DFT results

PBE predicts that the (100) surface of NaAlGe (P4/nmm) (8.4 Å film) has a work function Φ of 3.26 eV. PBEsol gives a (010) slab of ordered Hf0.75Zr0.25N (C2/m) (4.8 Å film) a work function Φ of 3.61 eV. revPBE gives a (100) slab of ordered PtGe0.5Si0.5 (Pmma) (7.5 Å film) a work function Φ of 4.80 eV. LDA predicts that a (010) slab of ordered TaAs0.5P0.5 (Imm2) (6.7 Å film) has a work function Φ of 4.95 eV. BLYP predicts that a (0001) slab of Rh3Al (P6_3/mmc) (6.5 Å film) has a work function Φ of 4.51 eV. PBEsol predicts that a (311) slab of bcc molybdenum (6.6 Å film) has a work function Φ of 3.98 eV. Measurements on Mo (Im-3m) find a work function of 4.3 eV (clean surface). r2SCAN predicts that a two-dimensional structure of CuSnO2 (P4mm) (2 layers) (remark: doubtful) has a work function Φ of 5.08 eV. LDA gives a (001) slab of Pd4Se (P-42_1c) (5.6 Å film) a work function Φ of 5.20 eV. AM05 gives a (111) slab of 3C-elemental silver (14.4 Å film) a work function Φ of 4.43 eV. Experimentally, it has a work function of 4.42 eV (single crystal, (111) face). r2SCAN gives a neutral Ge monovacancy in a sheet of GeSb2SeTe3 (28-atom cell) (remark: doubtful) a work function Φ of 5.97 eV. r2SCAN gives a (10-10) slab of hexagonal dinickel phosphide (20.1 Å film) a work function Φ of 5.01 eV. RPBE predicts that a (110) slab of TiCoCuAl (P4mm) (7.9 Å film) has a work function Φ of 3.76 eV. PBE predicts that a (11-20) slab of NiFe (P-6m2) (7.5 Å film) has a work function Φ of 4.20 eV. PBEsol gives a (11-20) slab of AlB2-type titanium diboride (7.5 Å film) a work function Φ of 4.67 eV. Experiment gives TiB2 (P6/mmm) a work function of 4.1 eV (298 K). optB88-vdW predicts that a sheet of NbWS4 (Pm) (1 layer) has a work function Φ of 6.14 eV. r2SCAN gives the (11-20) surface of trigonal BaSi2 (P-3m1) (12.2 Å film) a work function Φ of 2.96 eV. PBE gives a (100) slab of Sc2Ni2In (P4/mbm) (10.6 Å film) a work function Φ of 3.32 eV. PBEsol predicts that a (100) slab of Hf2Mo2CN (Cmmm) (13.9 Å film) has a work function Φ of 3.74 eV. PBEsol gives a (001) slab of NiAl2 (Immm) (16.0 Å film) a work function Φ of 4.18 eV. PBEsol gives a (10-10) slab of δ′-niobium mononitride (P6_3/mmc) (7.7 Å film) a work function Φ of 3.72 eV. As measured, NbN (phase not stated) has a work function of 3.92 eV. vdW-DF-C09 predicts that a (100) slab of ordered Ta0.5Nb0.5 (P2_1/m) (11.2 Å film) has a work function Φ of 3.56 eV. r2SCAN predicts that the (001) surface of rock-salt InN (Fm-3m) (9.3 Å film) (remark: doubtful) has a work function Φ of 4.30 eV. r2SCAN predicts that a (0001) slab of ScCd3 (P6_3/mmc) (4.8 Å film) has a work function Φ of 4.06 eV. PBE+D3(BJ) gives a sheet of HfVS4 (P2/m) (1 layer) a work function Φ of 5.84 eV.